{"compound": "a-SiO2 (4.1 OH/nm²)", "system": "reaction CoCp(CO)2 → Co(C5H5)(CO)* + CO (CoCp(CO)2 = dicarbonyl(cyclopentadienyl)cobalt) at a full inhibitor layer of acetic acid (bound by AcOH + OH* → C2H3O2* + H2O; 3.4 per nm²), less one molecule per cell,, 1.45 nm² cell", "method": "HSE06-D3(BJ)//r²SCAN+rVV10", "remark": "not checked against measurements; one patch of a glass that a learned potential made; the slab has a lower form", "reaction energy to the adsorbed products, relative to the separated reactants [eV]": 1.16, "energy of the separated products relative to the separated reactants [eV]": 1.38}